Computed values

We ran MACE-MPA-0+D3(BJ) (machine-learned potential) on CdI2-type tin diselenide (+6.75% shear strain between [11-20] and [1-100]) and found that its strain energy per atom is 11.05 meV atom⁻¹ and its shear stress is 2.034 GPa. We ran PET-OMat-S (machine-learned potential) on Zr5TiN6 (#12) (+3% uniaxial strain along [001]) and found that its strain energy per atom is 9.648 meV atom⁻¹ and its uniaxial normal stress (compression negative) is 8.803 GPa. We ran DFT-PBEsol on GeSi2 (#164) (-3.6% biaxial strain in the (0001) plane) and found that its strain energy per atom is 36.15 meV atom⁻¹ and its mean in-plane normal stress in the tension-positive convention is -7.792 GPa. When NaLiTa2O6 (R3) (+1.5% uniaxial strain along [1-100]) is calculated with DFT-PBEsol, the strain energy per atom is 1.394 meV atom⁻¹ and the uniaxial normal stress (compression negative) is 2.905 GPa. When GeSiO4 (#9) (-0.8% biaxial strain in the (001) plane) is calculated with PET-MAD-S 1.6 (machine-learned potential), the strain energy per atom is 0.430 meV atom⁻¹ and the mean in-plane normal stress in the tension-positive convention is -0.551 GPa. When GaAl2As3 (I-4m2) (-2% biaxial strain in the (001) plane) is calculated with MACE-MPA-0 (machine-learned potential), the strain energy per atom is 5.573 meV atom⁻¹ and the mean in-plane normal stress in the tension-positive convention is -1.906 GPa. We ran MACE-MPA-0 (machine-learned potential) on Fe3Ni3Se8 (#12) (-3% biaxial strain in the (001) plane) and found that its strain energy per atom is 11.73 meV atom⁻¹ and its mean in-plane normal stress in the tension-positive convention is -3.940 GPa. We ran DFT-PBE on a freestanding sheet of WSSe (+2% biaxial strain in its plane) and found that its strain energy per atom is 11.14 meV atom⁻¹ and its average in-plane stress σ_2D (+ tensile, − compressive) is 2.939 N/m. We ran GFN1-xTB (tight binding) on Al2PAs (P3m1) (+3.6% biaxial strain in the (0001) plane) and found that its strain energy per atom is 23.56 meV atom⁻¹ and its mean in-plane normal stress in the tension-positive convention is 4.549 GPa. When WMoS2Se2 (#156) (-1% biaxial strain in the (0001) plane) is calculated with PET-OMat-S+D3(BJ) (machine-learned potential), the strain energy per atom is 2.833 meV atom⁻¹ and the mean in-plane normal stress in the tension-positive convention is -2.482 GPa. We ran DFT-PBEsol on scandium(III) telluride (#15) (+2% biaxial strain in the (001) plane) and found that its strain energy per atom is 4.518 meV atom⁻¹ and its mean in-plane normal stress in the tension-positive convention is 1.574 GPa. We ran GFN1-xTB (tight binding) on Ge7Si (#156) (+3% biaxial strain in the (0001) plane, other dimensions held) and found that its strain energy per atom is 20.49 meV atom⁻¹ and its mean in-plane normal stress in the tension-positive convention is 4.163 GPa.